DFT results

RuTa2W [Fm-3m, #225] by Eliashberg theory (on r2SCAN's linear response, with PBEsol's spin-orbit correction) → Sommerfeld coefficient γ (r2SCAN, SOC-corrected where applicable) 2.14 mJ/(mol K²), superconducting transition temperature from anisotropic Eliashberg theory in r2SCAN, including any correction for spin-orbit coupling 0.0 K, electron-phonon coupling strength from r²SCAN with any correction for spin-orbit interaction 0.11, superconducting critical temperature T_c (isotropic Migdal–Eliashberg, r2SCAN, with any spin–orbit coupling correction) 0.0 K, λ⟨ω²⟩ 48.3 meV², logarithmic moment ω_log of the Eliashberg spectral function at the r2SCAN level, after any spin-orbit correction 18.8 meV
CsCl-type InLa by r2SCAN with the coupling to phonons → Sommerfeld coefficient γ (r2SCAN, SOC-corrected where applicable) 2.45 mJ/(mol K²)
V3B4 [Immm] by r2SCAN with the coupling to phonons → Sommerfeld coefficient γ (r2SCAN, SOC-corrected where applicable) 8.08 mJ/(mol K²)
CaRuSi [P4/nmm, #129] by r2SCAN with the coupling to phonons → Sommerfeld coefficient γ (r2SCAN, SOC-corrected where applicable) 2.88 mJ/(mol K²)
BaCa6Mg6 [Immm, #71] by r2SCAN with the coupling to phonons → Sommerfeld coefficient γ (r2SCAN, SOC-corrected where applicable) 39.50 mJ/(mol K²)
AgSn2Se3 [Immm] by Eliashberg theory (on r2SCAN's linear response, with PBEsol's spin-orbit correction) → Sommerfeld coefficient γ (r2SCAN, SOC-corrected where applicable) 8.69 mJ/(mol K²), superconducting transition temperature from anisotropic Eliashberg theory in r2SCAN, including any correction for spin-orbit coupling 3.4 K, λ_ep 0.73, superconducting critical temperature T_c (isotropic Migdal–Eliashberg, r2SCAN, with any spin–orbit coupling correction) 3.1 K, r2SCAN pairing gap variation over the Fermi surface, with spin-orbit correction if any 48 %, clean-limit λ_L (r2SCAN, SOC-corrected where applicable) 69 nm
AgLi8 [I4/mmm, #139], spin-orbit: if heavy by r2SCAN with the coupling to phonons → Sommerfeld coefficient γ (r2SCAN, SOC-corrected where applicable) 13.30 mJ/(mol K²)
BSZr2 MAX phase by r2SCAN with the coupling to phonons → Sommerfeld coefficient γ (r2SCAN, SOC-corrected where applicable) 5.04 mJ/(mol K²)